DFT results

compound  system  theory  remark  result
tetragonal GeO2  P_i  DFT-r2SCAN  -  Bader charge on P for defect charge state q = +5 3.87 e; Bader charge on P for defect charge state q = +3 2.75 e
P adatom on a freestanding 2H-MoTe2 monolayer  -  DFT-HSE06  such sites, shapes and spins missed their lab check  q_Bader(P), charge state +1 0.06 e; total magnetic moment (spin only) in charge state 0 1 μ_B; shortest P–Te bond length, charge state 0 2.37 Å; height of phosphorus above the surface atomic plane of the 2D layer (charge state 0) 2.24 Å; q_Bader(P), charge state 0 -0.24 e; total magnetic moment (spin only) in charge state -1 0.0 μ_B